First-principles data

PBE+U gives Ni₉GdAs₅ (space group P6₃/mmc, hexagonal) an E_form of -0.4 eV per atom.
PBEsol gives NbZrCN (space group P4/mmm, tetragonal) (+1% (001) biaxial strain, out-of-plane dimension fixed) a computed E_g of 0.0 eV.
r2SCAN gives Al₄P₂AsSb (space group P4̄2m, tetragonal) a m_h* (harmonic average over directions) of 0.282 m_e.
r2SCAN+D3(BJ) predicts that cubic SrTiO3 (space group Pm-3m) has a wavenumber of the lowest-lying optical phonon at the Brillouin zone centre (negative if imaginary) of -50.13 cm⁻¹.
PET-OMat-S (machine-learned potential) gives TaSi₃C₄ (space group P3m1, trigonal) (uniaxially strained by +0.8% along [112̄0]) a volume per atom of 11 Å^3/atom.
PBEsol gives HgCd₅Se₆ (space group Cm, monoclinic) (uniaxially strained by +2.4% along [100]) a unit cell dimension a of 16.32 Å, a b-axis length of 4.290 Å, a lattice parameter c of 10.15 Å, a calculated density of 5.992 g/cc, an average nearest-neighbor distance of 2.641 Å and a shortest Se nearest-neighbour distance of 2.638 Å.
LDA gives SnTeO₄ (space group Cmmm, orthorhombic) (remark: doubtful) an electron band mass of 0.46 m_e.
PBEsol predicts that AlSc₂N₃ (space group I4/mmm, tetragonal) has a G_Hill of 166.4 GPa, an isotropic Young's modulus in the Voigt–Reuss–Hill (VRH) scheme of 397.7 GPa, an elastic stiffness coefficient c11 of 445.5 GPa, an elastic stiffness coefficient c12 of 69.45 GPa, an elastic stiffness coefficient c13 of 130.0 GPa and an elastic stiffness coefficient c33 of 408.0 GPa.
PBEsol predicts that Mg3Sc (space group Pm-3m) has a K_0 of 45 GPa.
PET-OMat-S (machine-learned potential) predicts that Al₇SrBaGe (space group P4mm, tetragonal) ((001)-plane biaxial strain: +2%) has an E_strained − E_unstrained of 4.408 meV per atom and an average in-plane normal stress (+ tensile, − compressive) of 1.401 GPa.
r2SCAN predicts that Pb₂Cd₄S₃Se₃ (space group P3m1, trigonal) has a volume per atom of 30 Å^3/atom.
r2SCAN predicts that Re₂TiTa (space group P2/m, monoclinic) has a N(E) within ~0.2 eV of E_F of 0.489 states/eV per atom and a Fermi-surface average of v_F of 5.363 10⁵ m/s.